Computed values

With PBEsol, we obtain for Mg2GeSn [I4/mmm] a basal-plane resistivity scaling figure of merit (ρ0λ) of 6.731 10⁻¹⁶ Ω m², a ρλ product along [001] of 10.29 10⁻¹⁶ Ω m² and a Poisson's ratio (Hill) of 0.399.

With MACE-MPA-0 (machine-learned potential), we obtain for tetragonal GaPtTiSc [P4mm, #99] a bulk modulus B0 of 109 GPa.

With r2SCAN, we obtain for cubic Lu2BaS4 [Fd-3m, #227] (remark: without LO-TO splitting) a highest Γ-point phonon frequency of 333 1/cm.

Calculations on YHfN [P-6m2] with rMS-RPBEl yield a DOS near EF (about ±0.2 eV) of 0.405 states/eV per atom.

Calculations on tetragonal Ir2HfSc [P4/mmm, #123] with PBEsol (remark: without LO-TO splitting) yield a highest Γ-point phonon frequency of 276 1/cm.

Calculations on rhombohedral Al4InAsSb4 [R3m, #160] (ε_[11-20] = -1.5%, uniaxial) with HSE06 yield a computed smallest direct gap of 0.467 eV.

Calculations on tetragonal InZn3Eu [I4mm, #107] with PBEsol yield an enthalpy of formation of -0.28 eV atom⁻¹.

With PBEsol, we obtain for tetragonal LiFe5 [P4/mmm, #123] (remark: doubtful) a softest optical mode frequency at q = 0 (negative if unstable) of 84.57 1/cm.

With PBEsol, we obtain for orthorhombic ordered Sc0.5Al0.5N [Pmn21, #31] a softest optical mode frequency at q = 0 (negative if unstable) of 166.6 1/cm, a Tr(κL)/3 at 300 K of 46.44 W/mK and an average lattice thermal conductivity of the isotopically pure crystal at 300 K of 46.46 W/mK.

With r2SCAN, we obtain for cubic AlYF6 [Fm-3m, #225] a computed smallest direct gap of 8.156 eV.

With HSE06, we obtain for cubic RuMo2Ti [F-43m, #216] (at 9 gigapascals) a softest optical mode frequency at q = 0 (negative if unstable) of 211.2 1/cm.

Calculations on monoclinic Al4In2Se3S3 [Cm, #8] with r2SCAN+rVV10 yield a ΔH_mix relative to InAl2S3 (C2/m) and InAl2Se3 (C2/m) of -5.424 meV per atom.